HfO$_{2}$/GaN(0001) interface, Hf atom (bonded to 5 O at 1.90 to 2.23 Å and 1 Ga at 2.96 Å; 1.9 Å from the defect's centre; 1.9 Å into the amorphous HfO2 from the interface at the Ga face (0001) of GaN) at an O vacancy (charge 0; 2.5 Å into the amorphous HfO2 from the interface at the Ga face (0001) of GaN) in a stack by HSE06 ΔSCF (remark: atoms' shifts narrowly missed their lab check; one small model of the interface; atoms move off their sites; the frozen core made Hf's shifts 21% too large in test molecules) => ΔBE (Hf 4f, same atom, with defect minus without) -0.36 eV
alpha-quartz germanium oxide (P3$_{1}$21), Hf–vacancy defect pair (Hf$_\text{Ge}$–V$_\text{Ge}$), charge 0, atom: Hf with 5 O at 1.94 to 2.74 Å, part of the defect by PBEsol ΔSCF on r²SCAN geometries (remark: such values missed their lab check, which had only other elements; the frozen core may make Hf's shifts 10 to 20% too large) => Hf 4f XPS chemical shift vs. Hf on the Ge site (q = 0) 0.34 eV
cubic Y2O3 (Ia-3), Ge on Y's site next to Hf on Y's site, charge 0, on the Y site with 6 O at 2.28 Å and the Y site with 6 O at 2.25 to 2.33 Å, atom: Hf with 6 O at 2.00 to 2.28 Å, part of the defect by r²SCAN ΔSCF (remark: such values missed their lab check, which had only other elements; the frozen core may make Hf's shifts 10 to 20% too large) => Hf 4f XPS chemical shift vs. Hf on the Y site (q = +1) -0.68 eV, Hf 4f initial-state CLS vs. Hf_Y (q = +1) -0.64 eV, final-state contribution to the Hf 4f core-level shift relative to Hf on the Y site in charge state +1 -0.04 eV
monoclinic HfO$_{2}$(001) film with TaN(001) top and bottom electrodes, Hf atom (bonded to 1 H at 1.97 Å and 5 O at 1.99 to 2.26 Å; bonded to the added H; 3.2 Å into the monoclinic HfO2(001) from the electrode's outer plane) at interstitial H (1.8 Å into the monoclinic HfO2(001) from the electrode's outer plane) in a stack by PBEsol ΔSCF on r²SCAN geometries (remark: atoms' shifts narrowly missed their lab check; one small model of the interface; the stack has a lower, rebuilt form; without the defect, a final state screened by an electron from the metal, up to 1 eV under the poorly screened one; a final state screened by an electron from the metal, up to 1 eV under the poorly screened one; the frozen core made Hf's shifts 21% too large in test molecules) => ΔBE (Hf 4f, same atom, with defect minus without) 0.13 eV, initial-state contribution to the Hf 4f core-level shift relative to the same atom without the defect 0.05 eV, final-state (screening) contribution to the Hf 4f binding energy shift relative to the same atom in the defect-free structure 0.08 eV
monoclinic-phase HfO$_{2}$(010) capacitor with W(110) electrodes and 5.6 excess O atoms per nm², Hf atom (bonded to 6 O at 2.05 to 2.18 Å and 1 H at 2.21 Å; bonded to the added H; 2.8 Å into the monoclinic HfO2(010) from the electrode's outer plane) at H on O's site (1.8 Å into the monoclinic HfO2(010) from the electrode's outer plane) in a stack by r²SCAN ΔSCF (remark: atoms' shifts narrowly missed their lab check; one small model of the interface; includes a wider rearrangement of the stack; without the defect, a final state screened by an electron from the metal, up to 1 eV under the poorly screened one; a final state screened by an electron from the metal, up to 1 eV under the poorly screened one; the frozen core made Hf's shifts 21% too large in test molecules) => ΔBE (Hf 4f, same atom, with defect minus without) -0.62 eV
orthorhombic HfO$_{2}$(100)/amorphous SiO$_{2}$ stack, Hf atom (bonded to 7 O at 2.00 to 2.30 Å; 3.0 Å from the defect's centre; 1.1 Å into the orthorhombic HfO2 from the interface) at interstitial H (charge +1; 1.4 Å into the amorphous SiO2 from the interface) in a stack by HSE06 ΔSCF (remark: atoms' shifts narrowly missed their lab check; one small model of the interface; the frozen core made Hf's shifts 21% too large in test molecules) => ΔBE Hf 4f vs. the mean reference line in pristine orthorhombic HfO$_{2}$ 0.74 eV
amorphous HfO2 on amorphous In2O3, Hf atom (bonded to 5 O at 2.03 to 2.37 Å and 1 N at 2.12 Å; bonded to the added N; 0.5 Å into the amorphous HfO2 from the interface) at an O vacancy with added N (charge -1; at the interface) in a stack by PBEsol ΔSCF on HSE06 geometries (remark: atoms' shifts narrowly missed their lab check; one small model of the interface; the frozen core made Hf's shifts 21% too large in test molecules) => ΔE$_{B}$(Hf 4f) referenced to the average line position inside the a-HfO$_{2}$ layer without the defect -0.67 eV, Hf 4f initial-state shift with respect to the average binding energy in the interior of the amorphous HfO$_{2}$ without the defect -0.52 eV, Hf 4f CLS, screening part (ref. mean line inside defect-free a-HfO$_{2}$) -0.15 eV
monoclinic HfO2(010) between TiN(001) electrodes with 7.5 more O per nm², Hf atom (bonded to 7 O at 2.01 to 2.30 Å; 3.1 Å from the defect's centre; 3.1 Å into the monoclinic HfO2(010) from the electrode's outer plane) at interstitial H (2.1 Å into the monoclinic HfO2(010) from the electrode's outer plane) in a stack by PBEsol ΔSCF on r²SCAN geometries (remark: atoms' shifts narrowly missed their lab check; one small model of the interface; the frozen core made Hf's shifts 21% too large in test molecules) => ΔBE (Hf 4f, same atom, with defect minus without) 0.33 eV, initial-state contribution to the Hf 4f core-level shift relative to the same atom without the defect 0.32 eV, final-state (screening) contribution to the Hf 4f binding energy shift relative to the same atom in the defect-free structure 0.01 eV